DFT results

optB88-vdW//rev-vdW-DF2 predicts that the reaction Ti(NH2)Cp2* → TiCp2(NH)* + H* on N/Ti-terminated TiN(100) (remark: this method puts whole depositions too far uphill) has a reaction energy E_rxn, non-interacting separate adsorbates of 0.32 eV. optB88-vdW//rev-vdW-DF2 gives Si(CH3)3(N(C(CH3)(NCH3))(CH3))* -> Si(CH3)2(N(C(CH3)(NCH3))(CH3))* + CH3* on Ni(111) (remark: not checked against measurements) a reaction energy E_rxn, non-interacting separate adsorbates of -0.70 eV.